Computed values

* Os-Al compound OsAl (Pm-3m), vacancy-mediated migration of Y, occupying the Os lattice site, associated with a missing Os atom: RPBE on r²SCAN geometries (remark: not checked against measurements) solute-vacancy binding energy (positive if they attract) 0.19 eV